First-principles data

| Formula | Space group | System | Functional | Remark | Result |
|---|---|---|---|---|---|
| N₂H₄* + F* → NH₂NH* + HF* on Ir(211) predosed to 12.8 F per nm² | - | 1.09 nm² surface supercell | RPBE//rev-vdW-DF2 | not checked against measurements; the layer rearranges into a higher form than its reference, and a lower one may exist; an adsorbed state may be short-lived | reaction energy with each species adsorbed separately 0.63 eV |
| activated complex in the gas-phase abstraction reaction of Nb(CH₃O)₅ with atomic oxygen that yields Nb(CH₃O)₄(HCHO) and OH | - | S = 1 pathway | ωB97X-D3(BJ) | - | spin density summed over the first reactant's atoms 0.84 |
| Fe_i in amorphous Si₃N₄ | - | q = +2, midgap Fermi level, mean over the most stable site in each supercell | HSE06 on r²SCAN geometries | not checked against measurements; a learned potential made the glass; the guest binds to a flaw of the glass in some cells | solution energy relative to a free Fe atom -2.51 eV |
| amorphous ternary oxide containing gallium and zinc in a mole ratio of 5 to 1 | - | Ga atom (neighbours O at 1.85, 1.87 and 1.92 Å; H at 1.60 Å; nearest metal Ga at 2.80 Å; 1.6 Å from the defect) at an O vacancy holding one H (charge -1; as H on metal; the missing O was bonded to 3 Ga; nearest metals Ga at 1.5 Å, Ga at 1.5 Å, Ga at 1.8 Å, Ga at 3.3 Å and Ga at 3.5 Å) | r2SCAN | not checked against measurements; a learned potential made the glass; metals trap two of the electrons; without the cell's charged background, about 0.2 eV higher per unit of positive charge; with the core hole its sign may differ | Ga 1s binding energy shift in the initial-state approximation, relative to the Ga mean in the pristine film 0.05 eV; initial-state gallium 1s core-electron binding energy minus that of the same atom without the defect -0.03 eV |
| substitutional C on the O site near the amorphous Al₂O₃/bixbyite In₂O₃(001) interface | - | depth in a-Al₂O₃ = 0.4 Å, relative to interface 1 | HSE06 | one site in one model; the defect moves or rebonds away from this site; includes a wider rearrangement of the stack; this method missed its lab check | ε(+6/+4) relative to the valence band maximum of bixbyite In₂O₃ 1.63 eV |
| Ru(EtCp)2 adsorbed on amorphous HfO2 with 6.7 F per nm² | - | undissociated, 0.84 molecules/nm² | r²SCAN+rVV10 | one small patch, and a learned potential made the glass; the surface is metastable, as it has a lower form | deformation energy of the substrate 0.12 eV; adsorbate contribution to the deformation energy 0.10 eV; interaction energy (E_int) of the distorted fragments, adsorbate and surface -1.63 eV; E_ads,nl (nonlocal dispersion part of the adsorption energy) -0.85 eV |
| Ga₂O₃ (amorphous) | - | O atom (bonded to 3 Ga; 3.16 Å from the defect) at interstitial H (charge -1; as H on metal; nearest metals Ga at 1.6 Å, Ga at 1.8 Å, Ga at 2.8 Å, Ga at 2.8 Å and Ga at 3.0 Å) | HSE06 on r²SCAN geometries | such values missed their lab check; a learned potential made the glass; usually not the lowest form at this charge; includes a lasting rearrangement of the glass | NQCC C_Q for ¹⁷O 6.12 MHz |
| amorphous oxide with a metal composition of In:Ga:Zn = 1:4:1 | - | O atom (bonded to 3 Ga and 1 Zn; 3.71 Å from the defect) at an O vacancy holding one H (charge -1; as H on metal; the missing O was bonded to 1 In, 1 Ga and 2 Zn; nearest metals Zn at 1.9 Å, Zn at 2.0 Å, Ga at 2.2 Å, In at 2.2 Å and Ga at 3.4 Å) | LAK on r²SCAN geometries | such values missed their lab check; a learned potential made the glass; metals trap two of the electrons, and in HSE06 such forms are almost never as stable as charge +1; includes a lasting rearrangement of the glass | NQCC C_Q for ¹⁷O 4.22 MHz |
| GaCl₃ adsorbed at the bare (-111) face of monoclinic ZrO₂ | - | undissociated, 0.75 molecules/nm² | rev-vdW-DF2//r²SCAN+rVV10 | not checked against measurements; counts from the monomer, though the vapour can be largely dimers | adsorption energy (negative if bound) -2.51 eV |
| wurtzite ZnO | P63mc | Ag on Zn's site next to interstitial Li, charge +1, Cs symmetry, local vibrational mode: the 3rd highest of 5, in a phonon gap | RPBE at r²SCAN's lattice | its lab check passed, but had no case like this | harmonic frequency ω 365 cm-1 |
| hydroxylated (0001) surface of α-Al₂O₃ at a bridging OH coverage of 15.3 nm⁻² | - | band of the antisymmetric deformation of CH3 bonded to C (2 modes per cell) at the reacting site after the step O-H* + Ru(EtCp)2 → O-Ru(EtCp)* + EtCpH, 1.4 nm² supercell | rev-vdW-DF2 | not checked against measurements; the product may have lower forms | infrared intensity per cell for polarization perpendicular to the surface 7.6 km/mol |
| Al(C2H5)3 adsorbed on Al-terminated γ-TiAl(110) precovered with 8.8 CH3 per nm² | - | 1.37 nm² surface supercell | optB88-vdW//rev-vdW-DF2 | the same calculation in rev-vdW-DF2 missed its lab check on clean surfaces; the surface itself rearranges; an adsorbed state may be short-lived; it may split as it lands; the layer has a lower arrangement that the search missed; the search may have missed a lower arrangement of the layer; may include a further rebuilding of the surface; the layer is metastable; it binds differently on the clean surface | ΔE_ads relative to the clean surface (positive = weaker adsorption) 0.30 eV |
| amorphous oxide with a metal composition of In:Ga:Zn = 5:1:6 | - | In atom (bonded to 5 O; 2.82 Å from the defect) at an O vacancy holding one H (charge +1; as H on metal; the missing O was bonded to 3 In and 1 Ga; nearest metals Ga at 1.7 Å, In at 2.4 Å, In at 2.4 Å, In at 2.8 Å and Zn at 3.5 Å) | r2SCAN | not checked against measurements; a learned potential made the glass; without the cell's charged background, about 0.2 eV higher per unit of positive charge; with the core hole its sign may differ | In 1s binding energy shift in the initial-state approximation, relative to the In mean in the pristine film -0.04 eV; initial-state indium 1s core-electron binding energy minus that of the same atom without the defect 0.18 eV |
| bare Al(111) | - | band of the skeletal bend at CH bonded to two C (mixed with the skeletal bend at CH bonded to Al and two C; the lower in wavenumber of 2 such; one mode per cell) at the reacting site after the step RuCp2 → Ru(C5H5)* + C5H5*, 1.1 nm² cell | r²SCAN+rVV10 | the product may have lower forms | share of the assigned vibration in the band 72 % |
| initially bare GaN(10-10), after replacing 2 N by 3 O at 2.0 places per nm² | - | surface unit cell of 0.99 nm² | r²SCAN+rVV10 | from a provisional projection | average ICOHP of the O-Ga bonds for added O coordinated to 3 Ga -5.50 eV; ICOBI bond index of the O–Ga bonds, averaged over added O with Ga coordination number 3 0.58 |
| a single W adatom on one layer of pseudomorphic Ru on Pt(111) | - | - | transition-state theory on r²SCAN+rVV10 | not checked against measurements; the adatom is metastable, as it's lower once it enters or rearranges the surface; the program warned about an electronic state; the slab's magnetism may be an artefact; the added element's arrangement is assumed; the prefactor is assumed, and may be tenfold off | site-to-site jump frequency per path along the easiest direction at 25 °C 190000 s⁻¹; site-to-site jump frequency per path along the easiest direction at 100 °C 7.6e+06 s⁻¹; site-to-site jump frequency per path along the easiest direction at 250 °C 5.6e+08 s⁻¹; site-to-site jump frequency per path along the easiest direction at 400 °C 6.5e+09 s⁻¹ |